Simulation summary

interstitial O near the interface of SiO2 on 4H-SiC(1-100), 4.7 Å into the amorphous SiO2 from interface 2, bonded to 1 O + 1 Si at charge 0, bonded to 2 Si at charge -2, Fermi level at the VBM of 4H-SiC, against O2 molecules by HSE06 hybrid DFT (remark: one site in one model; not checked against measurements) → formation energy (charge 0) 1.44 eV, formation energy (charge -1) 2.83 eV, formation energy (charge -2) 4.25 eV
CH2N on Al-terminated NiAl(100) by optB88-vdW//rev-vdW-DF2 (remark: the same calculation in rev-vdW-DF2 missed its lab check) → formation energy (against CH4(g), NH3(g) and H2(g)) 0.29 eV
adsorbed CCF on Ir(100) by RPBE//rev-vdW-DF2 (remark: the same calculation in rev-vdW-DF2 missed its lab check) → formation energy (against CH4(g), HF(g) and H2(g)) 3.41 eV
Ni(CO) adsorbed on Ni-precovered (15.6 nm⁻²) Si-terminated NiSi2(111), lateral cell area: 1.15 nm² by rev-vdW-DF2 (remark: this method missed its lab check on clean surfaces) → formation energy (against Ni(s), CH4(g), H2O(g) and H2(g)) 1.47 eV, change in adsorption energy from the clean surface (positive if weaker) 0.53 eV
O_i close to the Si(110)–SiO2 boundary, interface 2, 1.2 Å into the Si, coordinated by 2 Si in charge state 0 and 2 Si in charge state -2, Fermi level at the valence-band maximum of Si, relative to the O2 molecule by HISS (remark: one site in one model; its rebonding leaves an atom further out short of a bond; not checked against measurements) → formation energy (charge -2) 1.79 eV
HCO on Cp-precovered Rh(111) (1.3 Cp/nm²), lateral cell area: 1.57 nm² by rev-vdW-DF2 (remark: this method missed its lab check on clean surfaces) → formation energy (against CH4(g), H2O(g) and H2(g)) 1.13 eV
adsorbed Al(CH3)2 on Al3Sc(111) (mixed Al/Sc termination, Br precoverage 8.6 nm⁻²), lateral cell area: 1.16 nm² by r2SCAN+rVV10//rev-vdW-DF2 (remark: the same calculation in rev-vdW-DF2 missed its lab check on clean surfaces; the layer rearranges into a higher form than its reference, and a lower one may exist; an adsorbed state may be short-lived) → formation energy (against Al(s), CH4(g) and H2(g)) 0.75 eV
RhAl (space group Pm-3m), neutral missing Al atom (VAl) by RPBE on r2SCAN geometries (remark: not checked against measurements) → formation energy (against bulk Al) 1.89 eV
oxygen vacancy near the a-La2O3/a-HfO2 interface, interface 1, depth 2.3 Å into a-HfO2, first shell of 3 Hf, Fermi energy at the a-La2O3 VBM, molecular O2 as reference by HSE06 hybrid DFT (remark: one site in one model; not checked against measurements) → formation energy (charge +1) 2.07 eV, formation energy (charge 0) 5.65 eV
CHCHC on Si-terminated Mo5Si3(110) by optB88-vdW//rev-vdW-DF2 (remark: the same calculation in rev-vdW-DF2 missed its lab check) → formation energy (against CH4(g) and H2(g)) 3.65 eV
C2H5(ads) on PF3-precovered Mo(110) with a PF3 areal density of 3.6 × 10^14 cm⁻², lateral cell area: 1.12 nm² by optB88-vdW//rev-vdW-DF2 (remark: the same calculation in rev-vdW-DF2 missed its lab check on clean surfaces) → formation energy (against CH4(g) and H2(g)) 0.25 eV, change in adsorption energy from the clean surface (positive if weaker) -0.24 eV
CH2CHCH on Al-terminated Ni2Al3(10-11) by RPBE//rev-vdW-DF2 (remark: the same calculation in rev-vdW-DF2 missed its lab check) → formation energy (against CH4(g) and H2(g)) 2.99 eV